* Zr$_2$MgN (Cmcm, No. 63): GGA-PBEsol θ$_D$ from elastic constants 451.0 K
* Ba5Bi2OTe (P4/mmm): r²SCAN θ$_D$ from elastic constants 177.1 K
* Al5Ga3Sb4As4 (Cm): GGA-PBEsol θ$_D$ from elastic constants 289.2 K
* Pd$_4$InSn$_2$Sb (Pmm2, No. 25), on the lattice of Ni4InSn2Sb: r²SCAN θ$_D$ from elastic constants 246.1 K
* BiPTe (Pnma, No. 62): r²SCAN θ$_D$ from elastic constants 171.6 K
* Ti$_2$Cu$_7$ (Fmmm, No. 69), on the lattice of Ti2Co7: GGA-PBEsol θ$_D$ from elastic constants 369.5 K
* wurtzite HgS (P63mc): rev-vdW-DF2 θ$_D$ from elastic constants 149.8 K; vs observed: HgS (phase not stated): Debye temperature 152 K (calorimetric, extrapolated to 0 K)
* LaAlO3 (P21/m): GGA-PBEsol θ$_D$ from elastic constants 472.4 K